Calculated properties

[rev-vdW-DF2] the reaction SiHCl3* → SiHCl2* + Cl* on Rh(211) (remark: it probably has a faster way to split; the saddle is mainly another motion than the bond's breaking; further bonds break past the saddle): transition-state Cl–Si bond length for the bond being broken = 2.13 Å, absolute value of the transition-state imaginary frequency, frozen slab = 107 cm⁻¹, Bader charge on the adsorbate in the transition state (net) = -0.07 e, ZPVE correction to the forward barrier height = -0.08 eV
[PBEsol] otherwise H-passivated (11-20) surface of 4H-SiC, band of the C-Si stretch of SiH3 bonded to C (mixed with the motion of the slab's own bonds; one mode per cell) at the reacting site after the step SiH4(g) → SiH3* + H* (at two bonded surface atoms (bare Si and bare C)), 1.1 nm² supercell (remark: the product may have lower forms): ω_harm = 747 cm⁻¹
[r2SCAN with semicore states] amorphous InGaZnO4, O atom (bonded to 1 In and 2 Zn at 1.87 to 2.04 Å), pristine, quenched model 7 (remark: such values missed their lab check; a learned potential made the glass; the sign means little, as η is near 1): NQCC C_Q for ¹⁷O = -3.14 MHz
[DD-r2SCAN] GaN, Ga on the N site, net spin moment: 2 μB for charge +2, 3 μB for charge +1 (remark: the carrier changes its orbital on the way; from an extrapolated curve; such barriers missed their lab check, and real ones can be far lower): classical hole trapping barrier from configuration-coordinate potential energy curves, defect charge +1 before capture = 0.21 eV
[rev-vdW-DF2] *CH3CHNCH3 → *CH3CNCH3 + *H on the Al/Ir-terminated IrAl(110) facet: transition-state C–H bond length for the bond being broken = 1.24 Å, absolute value of the transition-state imaginary frequency, frozen slab = 136 cm⁻¹, Bader charge on the adsorbate in the transition state (net) = -0.42 e, ZPVE correction to the forward barrier height = -0.12 eV
[HISS] interstitial Cl in amorphous In-Ga-Zn-O with an In:Ga:Zn atomic ratio of 4:1:1, at a site where it rests at charge -1 as a chloride ion, with Cl bonded to Zn at 2.47 Å, In at 2.49 Å, In at 2.75 Å, In at 2.96 Å, Fermi level at the conduction band minimum, against ½Cl2 (remark: a learned potential made the glass; not checked against measurements; one site in one model): E_form, charge state -1 = -0.60 eV
[DD-RSH-CAM] 2H-Se2W [P63/mmc], Ru at the W position (remark: less sure for a partly filled d or f shell; a lower state may be missing): charge-state transition level (0/−1) referenced to the VBM = 1.27 eV, charge-state transition level (0/−1) under the CBM = 0.24 eV
[r2SCAN+rVV10] NH3 adsorbed on Si(111), with one Cl on each top Si atom, coverage 0.87 per nm², intact: surface distortion energy = 0.00 eV, adsorbate distortion energy = 0.00 eV, ΔE_int of the deformed adsorbate and slab = -0.13 eV, dispersion component of the adsorption energy from the nonlocal correlation functional = -0.07 eV, change in zero-point vibrational energy on adsorption = 0.03 eV, highest normal-mode wavenumber of the adsorbate in the harmonic approximation = 3588 cm⁻¹
[harmonic transition-state theory on optB88-vdW//rev-vdW-DF2] the reaction OH* → H* + O* on W(110) (remark: the same calculation in rev-vdW-DF2 missed its lab check on barriers): log10 of the forward rate coefficient in s⁻¹ at 200 °C = 8.6, log10 of the forward rate coefficient in s⁻¹ at 300 °C = 9.4, log10 of the forward rate coefficient in s⁻¹ at 400 °C = 10.0, common logarithm of the rate constant of the back reaction in s⁻¹ per site, at 300 °C and unit coverages = -2.4
[non-spin-polarized r2SCAN+rVV10//rev-vdW-DF2] the reaction HF* → F* + H* on Mo(111) (remark: the same calculation in rev-vdW-DF2 missed its lab check; these minima needn't be the lowest): ETS − E_min, with min the local minimum just before the transition state = 0.113 eV, activation energy for the back reaction from the local minimum just after the saddle point = 1.581 eV
[r2SCAN] an O vacancy with added 2 F near the interface of amorphous SiO2 on amorphous InGaZnO4, 5.6 Å into the amorphous SiO2 from interface 1 (remark: one site in one model; shallow levels aren't counted): stable charge state at the VBM of amorphous InGaZnO4 = 1 e, charge state of lowest formation energy at the conduction band minimum of amorphous InGaZnO4 = 0.00 e
[ωB97M-V/SMD//B3LYP-D4 with 12 explicit outer waters plus a DLPNO-CCSD(T) correction found without them] substitution step from [Si(OH)4] + HF to [SiF(OH)3] + H2O in water (remark: not checked against measurements, and ωB97M-V/SMD's mean absolute error on binding constants is 1.8 log units): log K at 25 °C = 2.7
[r2SCAN on r2SCAN+rVV10 geometries] a free-standing (011) film of 8 cation layers cut from polar orthorhombic (Pca21) HfO2, polar axis c, 1×2 cell, with 3 × (F⁻ added on the positive face and O replaced by F on the negative face) per 74 Å² cell (remark: not checked against measurements; includes the effect of the field from its faces' net charge; it may have no barrier to the lower form; only metastable): area-normalized excess energy ΔE/2A (average of both faces, relative to the crystal and free HF and H2O at 0 K) = 0.789 J/m^2, energy with respect to the bulk monoclinic (P21/c) phase and isolated HF and H2O molecules at 0 K = 290.4 meV per cation
[optB88-vdW//rev-vdW-DF2] elementary step CH3OH* + F* → CH3O* + HF* on Ru(0001) (remark: not checked against measurements): energy change of the surface reaction, each species adsorbed on its own = 0.14 eV
[r2SCAN with semicore states] amorphous ternary oxide containing gallium and zinc in a mole ratio of 2 to 1, O atom (bonded to 2 Ga and 1 Zn at 1.89 to 2.03 Å), pristine, quenched model 1 (remark: such values missed their lab check; a learned potential made the glass): NQCC C_Q for ¹⁷O = 3.80 MHz
[r2SCAN-D4//ωB97X-D3(BJ)] reaction NbS2(g) + e⁻ → NbS⁻(g) + S(g) (remark: not checked against measurements; a ground state's spin is unsure): minimum energy thermochemically required for the reaction at 0 K = 4.04 eV